First-principles data

Task: estimate the HSE06+D3 result for Mo8ClF47 [I4mm, #107].
Answer: formation energy -2.42 eV per atom

Q: What does r2SCANh give for Bi15InO24 [P1, #1]?
A: The formation energy is -1.25 eV per atom.

Q: What does r2SCAN meta-GGA give for Sr2AgZn [Amm2]?
A: The formation energy is -0.24 eV per atom.

Q: What does r2SCAN+U give for La16Ni7MnIr8O48 [P-1, #2]?
A: The formation energy is -2.51 eV per atom.

Task: estimate the r2SCAN meta-GGA result for Al35SiAs36 [P-3m1, #164].
Answer: formation energy -0.29 eV per atom

Task: estimate the r2SCAN meta-GGA result for Ti6CO2 [P-31m].
Answer: formation energy -1.58 eV per atom

Q: What does r2SCAN meta-GGA give for LaCuS2 [P2_1/c, #14]?
A: The formation energy is -1.70 eV per atom.

Task: estimate the r2SCAN meta-GGA result for Ti6ZnGa [P-6m2].
Answer: formation energy -0.22 eV per atom

Task: estimate the r2SCAN meta-GGA result for RbPt5Ge2 [Immm].
Answer: formation energy -0.36 eV per atom

Q: What does r2SCAN+rVV10 give for AgCrP2S6 [C2/c, #15]?
A: The formation energy is -0.49 eV per atom.

Task: estimate the r2SCAN meta-GGA result for Sr2Bi2O5 [Pnma, #62].
Answer: formation energy -2.13 eV per atom

Task: estimate the r2SCAN meta-GGA result for Ti2NbBi [P4_2/mmc, #131].
Answer: formation energy -0.11 eV per atom